First-principles data

We ran r²SCAN on TcIrRbF<sub>6</sub> (F-43m) and found that its calculated minimum direct energy gap is 2.02 eV.